First-principles data

Formula & Symmetry & System & Functional & Remark & Result & lab value \\
\hline
AlB$_{2}$As$_{3}$ & P$\bar{6}$m2 & - & optB88-vdW & - & density of states within about 0.4 eV of the Fermi energy 0.285 states/eV per atom & - \\
Fe$_{3}$Mn & Pm$\bar{3}$m & - & PBEsol & doubtful & volumetric mass density 9.273 g/cm³; average nearest-neighbour interatomic distance 2.415 Å; a 3.415 Å; average Mn-site bond length (12 nearest neighbors) 2.415 Å & - \\
Na$_{2}$MgSe$_{2}$ & Ibam & - & PBE0 & - & computed bandgap energy 3.80 eV & - \\
Sb$_{2}$STe$_{2}$ & - & 2D sheet & PBE+D3 & without LO-TO splitting & ω$_{max}$(Γ) 224 cm^-1 & - \\
MgZnO$_{2}$ & R3m & -1.5% biaxial strain in the (10-10) plane & PET-OMAD-S (machine-learned potential) & - & lowest Γ-point phonon frequency excluding acoustic modes (imaginary reported as negative) 110.1 cm^-1 & - \\
Ag$_{4}$In$_{2}$SnSb & Pmm2 & - & LDA & - & density of states within about 0.2 eV of the Fermi energy 0.387 states/eV per atom & - \\
Ti$_{3}$SiGe$_{4}$ & P$\bar{4}$3m & - & PBEsol & - & volume per atom 23.7 Å³ per atom & - \\
MoV$_{3}$O$_{8}$ & C2/m & -1.5% biaxial strain in the (001) plane & r2SCAN & - & total magnetic moment per atom 0.42 μB per atom & - \\
Cr2N & P-31m & on the lattice of Ta2N & LDA & - & total magnetic moment per atom 0.24 μB per atom & - \\
MoW$_{3}$S$_{6}$Se$_{2}$ & Cm & +1.6% uniaxial strain along [001] & PBE+D3(BJ) & - & volume per atom 18.1 Å³ per atom & - \\
defect chalcopyrite CdIn$_{2}$Te$_{4}$ & I$\bar{4}$ & +1.6% uniaxial strain along [001] & LDA & - & m$_{h}$* (harmonic average over directions) 0.147 m0 & - \\
nevskite (BiSe) & - & +1.6% biaxial strain in the (0001) plane, other dimensions held & GFN1-xTB (tight binding) & - & E(ε) − E(0) 5.593 meV per atom; ⟨σ$_{∥}$⟩ (tension positive) 1.975 GPa & - \\
AlN & - & - & PBEsol & - & volumetric mass density 3.253 g/cm³; average nearest-neighbour interatomic distance 1.891 Å; a 3.114 Å; length of lattice vector c 4.984 Å; average Al-site bond length (4 nearest neighbors) 1.895 Å & density 3.26 g/cm³ (hexagonal, theoretical), a = 3.112 Å (wurtzite) \\
SiSn & C2/c & - & PW91 & doubtful: it includes the strain energy of another functional's geometry & formation enthalpy 0.10 eV per atom & - \\
cubic perovskite cesium cadmium fluoride & No. 221 & (111) in-plane biaxial strain of +3%, no out-of-plane cell relaxation & r2SCAN & - & E(ε) − E(0) 12.19 meV per atom; ⟨σ$_{∥}$⟩ (tension positive) 3.792 GPa & - \\
Nb$_{6}$CN$_{2}$ & P312 & - & PBEsol & - & volume per atom 13.3 Å³ per atom & - \\